{"formula": "gas-phase protolysis Pt(MeCp)(CH3)2(OH) + H2O → Pt(MeCp)(CH3)(OH)2 + CH4", "xc": "ωB97M-V//ωB97X-D3(BJ)", "remark": "this method missed its lab check on transition metals' reaction enthalpies", "reaction enthalpy at 298 K [kJ/mol]": 29.2, "Gibbs energy of reaction at 100 °C and 1 bar [kJ/mol]": 36.5, "Gibbs energy of reaction at 200 °C and 1 bar [kJ/mol]": 38.5, "Gibbs energy of reaction at 300 °C and 1 bar [kJ/mol]": 40.5, "Gibbs energy of reaction at 400 °C and 1 bar [kJ/mol]": 42.6}
{"formula": "gas-phase abstraction MoHCp(CO)3 + CH3 → MoCp(CO)3 + CH4", "xc": "PBE0-D3(BJ)//ωB97X-D3(BJ)", "remark": "the same calculation in ωB97M-V missed its lab check on transition metals' reaction enthalpies", "reaction enthalpy at 298 K [kJ/mol]": -148.2}
{"formula": "the gas-phase protolysis In(CH3)(OH)2 + H2O → In(OH)3 + CH4", "xc": "r2SCAN-D4//ωB97X-D3(BJ)", "reaction enthalpy at 298 K [kJ/mol]": -35.5}
{"formula": "Sc(C2H5)2Cl + Zn(C2H5)2 → Sc(C2H5)3 + Zn(C2H5)Cl (gas-phase ligand exchange)", "xc": "PBE0-D3(BJ)//ωB97X-D3(BJ)", "remark": "not checked against measurements", "reaction enthalpy at 298 K [kJ/mol]": 77.5}
{"formula": "protonolysis reaction SiH2INH2(g) + NH3(g) → SiH2(NH2)2(g) + HI(g)", "xc": "CCSD(T)//ωB97X-D3(BJ)", "reaction enthalpy at 298 K [kJ/mol]": 25.1}
{"formula": "protolysis of Al(N(CH3)2)3 by HBr in the gas phase, giving Al(N(CH3)2)2Br and HN(CH3)2", "xc": "PBE0-D3(BJ)//ωB97X-D3(BJ)", "reaction enthalpy at 298 K [kJ/mol]": -84.5}
{"formula": "the gas-phase ligand exchange Si(OCH3)4 + GeH4 → SiH(OCH3)3 + GeH3OCH3", "xc": "PBE0-D3(BJ)//ωB97X-D3(BJ)", "remark": "not checked against measurements", "reaction enthalpy at 298 K [kJ/mol]": 99.5}
{"formula": "BCl(CH3)2 + Al(CH3)3 → B(CH3)3 + Al(CH3)2Cl (gas-phase ligand exchange)", "xc": "PBE0-D3(BJ)//ωB97X-D3(BJ)", "remark": "not checked against measurements", "reaction enthalpy at 298 K [kJ/mol]": -75.5}
{"formula": "protonolysis reaction GeH4(g) + HN(CH3)2(g) → GeH3N(CH3)2(g) + H2(g)", "xc": "CCSD(T)//ωB97X-D3(BJ)", "reaction enthalpy at 298 K [kJ/mol]": 6.5}
{"formula": "the gas-phase protolysis Hf(N(CH3)2)4 + (CH3)2NNH2 → Hf(CH3N(CH3)NH)(N(CH3)2)3 + HN(CH3)2", "xc": "PW6B95-D3(BJ)//ωB97X-D3(BJ)", "remark": "the same calculation in ωB97M-V missed its lab check on transition metals' reaction enthalpies", "reaction enthalpy at 298 K [kJ/mol]": -38.7}
{"formula": "protonolysis reaction Ta(CH3)3Cl2(g) + HCOOH(g) → Ta(HCOO)(CH3)3Cl(g) + HCl(g)", "xc": "PW6B95-D3(BJ)//ωB97X-D3(BJ)", "remark": "the same calculation in ωB97M-V missed its lab check on transition metals' reaction enthalpies", "reaction enthalpy at 298 K [kJ/mol]": 18.1}
{"formula": "gas-phase protolysis WH2Cp2 + (CH3)3CNH2 → WH((CH3)3CNH)Cp2 + H2", "xc": "ωB97M-V//ωB97X-D3(BJ)", "remark": "this method missed its lab check on transition metals' reaction enthalpies", "reaction enthalpy at 298 K [kJ/mol]": 54.5, "Gibbs energy of reaction at 100 °C and 1 bar [kJ/mol]": 78.7, "Gibbs energy of reaction at 200 °C and 1 bar [kJ/mol]": 85.3, "Gibbs energy of reaction at 300 °C and 1 bar [kJ/mol]": 91.5, "Gibbs energy of reaction at 400 °C and 1 bar [kJ/mol]": 97.5}